First-principles data

[PBEsol on r2SCAN geometries] NiSi2 in Fm-3m, dissolved Cu, rich limits from the elemental reference phases or the onset of spontaneous vacancy formation, neglecting secondary compound phases (remark: not checked against measurements): equilibrium activation energy for diffusion by the interstitial mechanism, relative to its most stable site (Ni-rich limit) = 4.34 eV, equilibrium activation energy for diffusion by the interstitial mechanism, relative to its most stable site (Si-rich limit) = 3.66 eV